compound	case	method	remark	coating-induced work function change [eV]
bare Ag(111)	ordered monolayer of the phosphonic acid C6H7O3P (R-PO(OH)2 → RPO3H* + ½ H2, R = phenyl), 4.63 molecules per nm², 2 per cell	rev-vdW-DF2	this kind of calculation missed its lab check; such changes were mostly too negative	-0.82
clean Co(0001) single-crystal surface	ordered monolayer of the carboxylic acid C12H25NO2 (R-COOH → RCOO* + ½ H2, R = 11-aminoundecyl), 5.44 molecules per nm², 2 per cell	rev-vdW-DF2	this kind of calculation missed its lab check; such changes were mostly too negative	-2.37